Calculated properties

1. bixbyite In2O3 (Ia-3), Ce on In's site, on the 24d site with 6 O neighbours at a mean 2.19 Å: r2SCAN meta-GGA r$_{min}$(Ce–O), charge state q = +1 2.18 Å, cerium displacement from the lattice site in the +1 charge state 0.03 Å, r$_{min}$(Ce–O), charge state q = 0 2.24 Å, cerium displacement from the lattice site in the 0 charge state 0.04 Å